Simulation summary

With ωB97X-D3(BJ), we obtain for the gas-phase reaction Ti(N(CH3)2)4 + cyclo[NHSiH2NHSiH2] → Ti(cyclo[NSiH2NHSiH2])(N(CH3)2)3 + HN(CH3)2 (second reactant: a molecular model of a silazane ring of two Si; surface modeled: silicon nitride) (remark: a structure keeps a stray imaginary mode) an activation entropy at 298 K and 1 bar relative to the separated reactants on the singlet surface of -202.9 J/(mol K) and a change in zero-point energy on going from the free reactants to the singlet transition state of 1.5 kJ/mol.